First-principles data

| formula | symmetry | system | functional | remark | result | lab value |
|---|---|---|---|---|---|---|
| ScInLi2O4 | No. 164 | - | PBEsol | doubtful | m_h* (harmonic average over directions) 1.437 m_e | - |
| Cu2O (cuprous oxide) | No. 63 | - | r2SCAN | - | enthalpy of formation -0.39 eV/atom | Cu2O (Cu2O type, Pn-3m): formation enthalpy -167 kJ/mol (298 K) |
| V2H (divanadium hydride) | No. 141 | +2% (100) biaxial strain | PBE | - | electronic DOS in a window of about ±0.4 eV centered on the Fermi energy 0.743 states/eV per atom; elastic strain energy 7.342 meV atom⁻¹; avg. in-plane stress (+ = tension) 6.339 GPa | - |
| AlIn2LuO6 | No. 146 | - | PBEsol | - | ρ_calc 7.507 g cm⁻³; ⟨d_NN⟩ 2.002 Å; lattice constant a 5.373 Å; lattice constant c 14.00 Å | - |
| MoV2TaSe6 | No. 146 | - | r2SCAN | - | net magnetic moment μ 0.50 Bohr magnetons per atom | - |
| Sc4CdPb | P-6m2 | +2% uniaxial strain along [1-100] | PBEsol | - | atomic volume 22.6 Å3/atom | - |
| Ni9Pt2Pd | No. 65 | - | PBE | - | net magnetic moment μ 0.61 Bohr magnetons per atom | - |
| SrGaGeH | P3m1 | +1% biaxial strain in the (10-10) plane | r2SCAN | without LO-TO splitting | highest optical phonon frequency at Γ 1176 1/cm | - |
| ordered Mg0.5Cd0.25Zn0.25O | No. 99 | - | HSE06@PBE | - | theoretical direct band gap 3.193 eV | - |
| GaW4S8 | No. 216 | +0.75% (001) biaxial strain | GFN1-xTB (tight binding) | doubtful: the average over energy may be far from the value at the Fermi level itself, and can even change the other way | electronic DOS in a window of about ±0.4 eV centered on the Fermi energy 0.360 states/eV per atom | - |
| AlCu | No. 221 | - | LAK | - | electronic DOS in a window of about ±0.2 eV centered on the Fermi energy 0.311 states/eV per atom; mean Fermi speed 8.167 10⁵ m/s; unscreened plasma energy averaged over polarisation directions 7.079 eV; ρ_0λ averaged over transport directions 10.19 10⁻¹⁶ Ω m² | - |
| SrGdCu10 | P6/mmm | - | PBE | - | enthalpy of formation -0.12 eV/atom | - |
| CrB | Cmcm | +1.6% biaxial strain in the (001) plane | r2SCAN | - | electronic DOS in a window of about ±0.2 eV centered on the Fermi energy 0.643 states/eV per atom; mean Fermi speed 3.454 10⁵ m/s; elastic strain energy 8.768 meV atom⁻¹; avg. in-plane stress (+ = tension) 10.37 GPa | - |
| La2ScAlO6 | P4/mmm | - | PBEsol | - | m_h* (harmonic average over directions) 0.743 m_e | - |
| VSnS4 | No. 164 | - | r2SCAN+rVV10 | - | electronic DOS in a window of about ±0.4 eV centered on the Fermi energy 0.249 states/eV per atom; spin polarisation of the electronic states near the Fermi level 29.27 %; maximum local spin moment 1.240 μ_B | - |
| Ta2ZrC3 | No. 164 | - | r2SCAN | - | enthalpy of formation -0.88 eV/atom | - |